Within GGA-PBEsol, La2Mn3Ir3Ge4 (space group P2/m) (-1.5% biaxial strain in the (001) plane) is found to have a lattice constant a of 5.382 Å, a lattice constant b of 7.559 Å, a lattice constant c of 5.529 Å, a density of 10.98 g/cm³, a mean distance to the nearest neighbour of 2.563 Å and a shortest distance from Ge to its first shell of neighbours of 2.408 Å.
Within WC, Pb2BiNbO6 (space group Amm2, No. 38) (+2% strain applied along the [001] axis) is found to have a calculated band gap of 1.85 eV.
SnGe2Si5 (space group P3m1, No. 156) (pressurized to 6 GPa) was studied in GFN1-xTB (tight binding), where its volume equals 22.0 Å³ per atom.
CdMg5S6 (space group Cmm2, No. 35) was studied in HSE06@PBE, where its calculated band gap equals 1.20 eV.
Within SevenNet-0 (machine-learned potential), ZrVN2 (space group Pmmm, No. 47) (+1.12% shear deformation between [001] and [010]) is found to have an energy relative to the unstrained cell of 0.186 meV/atom and a shear stress of 0.493 GPa.
Ga2Al2SiO8 (space group Cm, No. 8) (+0.75% isotropic strain within the (001) plane) was studied in r2SCAN meta-GGA, where its lattice constant a equals 12.15 Å, its lattice constant b equals 2.923 Å, its lattice constant c equals 9.176 Å, its density equals 4.413 g/cm³, its mean distance to the nearest neighbour equals 1.796 Å and its shortest distance from Ga to its first shell of neighbours equals 1.814 Å.
Within HSE06 hybrid DFT, Zn7S6Se (space group Imm2, No. 44) is found to have a calculated smallest direct gap of 3.010 eV.
Within PW91, MnFe3 (space group P4/mmm, No. 123) is found to have a density of states within about 0.2 eV of the Fermi level of 0.996 states/eV per atom, a mean Fermi velocity of 2.422 10⁵ m/s, a spin polarisation near the Fermi level of 42.55 % and a largest spin moment on one atom of 2.286 μB.
Ta2Nb3VN6 (space group P3m1) (P3m1 order with 5% unlike pairs) was studied in PET-OMat-S (machine-learned potential), where its volume equals 10.7 Å³ per atom.
Within DFT-LDA, CdGe2CuO4 (space group P4mm, No. 99) (pressurized to 1 GPa) is found to have a density of states within about 0.2 eV of the Fermi level of 0.147 states/eV per atom.
IrCuAl6 (space group P-6m2, No. 187) (pressurized to 5 GPa) was studied in revTPSS, where its density of states within about 0.2 eV of the Fermi level equals 0.309 states/eV per atom.
Within LAK, IrAl2 (space group P4/mmm, No. 123) is found to have a calculated band gap of 0.00 eV.
cesium bismuthide (Cs3Bi) (space group Fm-3m, No. 225) was studied in GGA-PBEsol, where its calculated smallest direct gap equals 0.852 eV.
Ga3AlP4 (space group Cm) (+1% biaxial strain in the (010) plane) was studied in r2SCAN meta-GGA, where its longest distance from Ga to its first shell of neighbours equals 2.381 Å and its strain normal to the (010) plane equals -0.503 %.
TiTa2NbN4 (space group R3m, No. 160) (pressurized to 6 GPa) was studied in r2SCAN meta-GGA, where its change in volume equals -1.754 %.
In3Al5N8 (space group P3m1, No. 156) was studied in PET-OMat-S (machine-learned potential), where its volume equals 12.6 Å³ per atom.
Within GFN1-xTB (tight binding), wurtzite indium arsenide (space group P63mc, No. 186) (+1% isotropic strain within the (11-20) plane) is found to have an energy relative to the unstrained cell of 1.297 meV/atom and a mean in-plane stress, positive in tension of 0.763 GPa.
Within GGA-PBEsol, mercury chromium sulfide (HgCr2S4) (space group Fd-3m, No. 227) is found to have a density of states within about 0.4 eV of the Fermi level of 0.091 states/eV per atom, a spin polarisation near the Fermi level of 40.25 % and a largest spin moment on one atom of 2.657 μB. Experimentally, it has an ordered moment of 2.71 μB (for Cr, 4.2 K).
Heusler Co2FeIn (space group Fm-3m, No. 225) was studied in GGA-PBE, where its energy of formation equals 0.07 eV per atom.
wurtzite gallium phosphide (space group P63mc, No. 186) (+0.8% isotropic strain within the (10-10) plane) was studied in GGA-PBE, where its mean electron mass equals 0.18 electron masses. As measured, unstrained GaP (zincblende, F-43m) has an electron mass of 0.34 m_e.
Within PET-OMat-S (machine-learned potential), In2GaPAs2 (space group Immm, No. 71) (pressurized to 4 GPa) is found to have a volume of 20.5 Å³ per atom.
Within r2SCAN meta-GGA, KBiHfTiO6 (space group F-43m, No. 216) (remark: doubtful) is found to have a mean electron mass of 0.30 electron masses.
Ta2O5 (space group Pmmn) (+2.25% biaxial strain in the (001) plane) was studied in DFT-LDA (remark: doubtful: it includes the strain energy of another functional's geometry), where its energy relative to the unstrained cell equals 31.86 meV/atom.
Within GFN1-xTB (tight binding), PbSi5N8 (space group Pm, No. 6) is found to have a shear modulus (Hill average) of 62.59 GPa, a Young's modulus (Hill average) of 164.1 GPa, a Poisson's ratio (Hill average) of 0.311, a longitudinal speed of sound in a polycrystal of 7.189 km/s and a transverse speed of sound in a polycrystal of 3.764 km/s.
cubic Ag2O (space group Pn-3m) was studied in HSE06 hybrid DFT, where its calculated band gap equals 1.12 eV. As measured, it has a band gap of 1.46 eV.
Rb2ScTa2O8 (space group P4/mmm, No. 123) was studied in MACE-MPA-0 (machine-learned potential) (remark: without LO-TO splitting), where its top optical phonon equals 841 cm⁻¹.
Within GGA-PBEsol, B2 AuCd (space group Pm-3m) (remark: doubtful) is found to have a density of 14.02 g/cm³. When AuCd (trigonal, P31m) is measured, the density is 14.02 g/cm³ (298 K, X-ray density, X-ray diffraction).
Within r2SCAN meta-GGA, FeCr2Se4 (space group C2/m) (+3% biaxial strain in the (010) plane) is found to have a density of states within about 0.2 eV of the Fermi level of 0.889 states/eV per atom, an energy relative to the unstrained cell of 16.37 meV/atom and a mean in-plane stress, positive in tension of 4.967 GPa.
V2PBr (space group Amm2) (at 10 GPa) was studied in GGA-PBE (remark: doubtful), where its density of states within about 0.4 eV of the Fermi level equals 0.994 states/eV per atom and its largest spin moment on one atom equals 0.497 μB.
Within GGA-PBEsol, CuAu-ordered Ga2SbAs (space group P-4m2, No. 115) (+0.8% isotropic strain within the (100) plane) is found to have an energy relative to the unstrained cell of 1.113 meV/atom and a mean in-plane stress, positive in tension of 0.966 GPa.
Ta2NbSbO10 (space group Pm) (-1% uniaxial strain along [100]) was studied in GGA-PBE, where its longest distance from Ta to its first shell of neighbours equals 2.270 Å and its mean transverse strain equals 0.109 %.
Within GW (G₀W₀@PBE), GeSiO4 (space group I-4, No. 82) is found to have a calculated smallest direct gap of 7.980 eV.